At the LDA level, a neutral Sr interstitial in SrCaMo2O8 (I-4m2) (36-atom cell) shows a total magnetization of the cell of 0.000 μ_B and a largest local spin magnetic moment μ_spin of 0.000 μ_B.

According to PBEsol, monoclinic HfTiWGe6 (P2) has a N(E) within ~0.4 eV of E_F of 0.319 states/eV per atom.

According to r2SCAN, monoclinic Sc2Ag2SnS6 (C2/m) has an a of 6.444 Å, a cell parameter along the b axis of 11.22 Å, a unit cell dimension c of 6.665 Å, a crystallographic density D_x of 4.362 g/cm^3, a mean nearest-neighbour distance of 2.561 Å and a lattice parameter β (conventional cell) of 103.1 deg.

According to SCAN+rVV10, the trigonal Ta3W4Mo2 (10-10) surface (P-3m1) (7.8 Å thin film) has a N(E) within ~0.2 eV of E_F of 0.872 states/eV per atom.

At the PBEsol level, the (11-20) surface of CoNiCu3 (R3m) (6.2 Å film) shows an E_vac − E_F of 4.6 eV.

According to r2SCAN, a Pb substitutional on Na (Pb_Na) in tetragonal NaLiS (P4/nmm) (25% Pb substitution) has a total magnetization of the cell of 1 μ_B and a largest local spin magnetic moment μ_spin of 0.344 μ_B.

At the optB88-vdW level, the tetragonal Ti2Pd2Ag (100) surface (P4/mbm) (7.4 Å thin film) shows a N(E) within ~0.2 eV of E_F of 1.415 states/eV per atom.

According to HSE06, RuZn3 (I4/mmm) has a computed band gap E_g of 0.0 eV.

At the GAM level, a P substitutional on S (P_S) (next to 4 Cd) in tetragonal BeCd4S5 (I-4) (1/15 substitution) shows a total magnetization of the cell of 0.999 μ_B and a largest local spin magnetic moment μ_spin of 0.217 μ_B.

According to r2SCAN, the monoclinic In2ZrF6 (010) surface (C2/m) (7.7 Å thin film) has a surface formation energy of 0.1 J/m².

According to r2SCAN, the orthorhombic Ba2Ag (010) surface (Pnma) (4.8 Å thin film) has an E_vac − E_F of 2.3 eV.

According to HSE06, the (10-10) surface of Co2NiGa3 (P-3m1) (10.5 Å film) (remark: doubtful: it includes the strain energy of another functional's geometry) has a surface formation energy of 1.7 J/m².

At the PBEsol level, the (11-20) surface of Hg3S2Se (P3m1) (4.2 Å film) shows a CBM depth below vacuum of 4.3 eV.

According to PBEsol, monoclinic Pt2Ni5Ga2 (C2/m) has a Debye temperature Θ_D from the average sound velocity of 320.4 K.

According to PBEsol, the rhombohedral InAlAsSb (11-20) surface (R3m) (4.3 Å thin film) has a CBM depth below vacuum of 3.7 eV.

According to MACE-MPA-0 (machine-learned potential), monoclinic Y2LuScO6 (P21/c) has an enthalpy of formation of -3.7 eV per atom.

At the PET-OMat-S (machine-learned potential) level, orthorhombic Mg2HfZr3In2 (Fmmm) shows a B_0 of 82 GPa.

At the PET-MAD-S 1.6 (machine-learned potential) level, rhombohedral TaMo6 (R-3m) shows an enthalpy of formation of -0.1 eV per atom.

According to PBEsol, the tetragonal InGa3 (100) surface (I4/mmm) (6.1 Å thin film) (remark: doubtful) has a N(E) within ~0.2 eV of E_F of 0.400 states/eV per atom.

According to PET-OMat-S (machine-learned potential), Y2Pd2Si (C2/m) has a cell volume per atom of 20 Å³ per atom.

At the SevenNet-l3i5 (machine-learned potential) level, the monoclinic Ca2BiF (110) surface (P21/c) (10.6 Å thin film) shows a surface formation energy of 0.5 J/m².

According to PBEsol, a Bi substitutional on Si (Bi_Si) (next to 1 Ge, 4 Si and 5 W) in orthorhombic W3GeSi5 (Fmm2) (1/15 substitution) has an energy of substitution of 4.2 eV.

According to PBEsol, a Cl substitutional on O (Cl_O) in triclinic Na2Ba2UO2S4 (P-1) (1/6 substitution) has an a of 6.445 Å, a cell parameter along the b axis of 6.801 Å, a unit cell dimension c of 6.830 Å, a ⟨d_NN⟩ at the dopant site of 2.493 Å and a change in cell volume per atom of 3.233 %.

According to r2SCAN, the trigonal InSiO3 (11-20) surface (P-31m) (7.1 Å thin film) has a computed E_g^dir of 2.742 eV.